Computed values

We ran LDA on wurtzite AlN with Ca on 8.33% of the cation sites and Zr on 8.33% of the cation sites ((0001) film at +2% biaxial strain, one quasi-random Al40Ca4Zr4N48 cell) (remark: the same calculation in r2SCAN+rVV10 missed its lab check) and found that its high-frequency relative permittivity ε_∞ perpendicular to c is 5.08 and its optical dielectric constant along the c-axis is 5.33.

We ran r²SCAN on slip by 1/3[1̄1̄23] on the (112̄2) plane in AlN in P6₃mc (cut between adjacent atomic planes with a spacing of 1.01 Å) (remark: not checked against measurements) and found that its unstable SFE with out-of-plane relaxation only is 3942 mJ/m², its fractional slip displacement at the energy maximum, relaxed only along the plane normal is 0.73 and its ideal shear strength (atoms relaxed only normal to the slip plane) is 44.70 GPa.

When CH₃OH* → CH₂OH* + H* on Mo(110) precovered with 2.7 CH₂CHCH₂/nm² (1.12 nm² of surface per periodic cell) is calculated with RPBE//rev-vdW-DF2 (remark: any barrier to entering the layer is left out), the energy of the activated complex relative to the reactant in the gas phase is 0.97 eV.

We ran r2SCAN+rVV10 on Si(100)-(2×1) with one Cl on each dimer atom and adsorbed Si₂Cl₆ (molecular adsorption, coverage 0.85 nm⁻²) and found that its Bader charge on the adsorbate (net, positive for electron loss) is 0.01 e and its vacuum level shift upon adsorption is 0.05 eV.